When intermetallic Nb16AgAu (space group C2/m) is calculated with r2SCAN, the mean distance from the Nb site to its 14 nearest neighbours is 3.047 Å.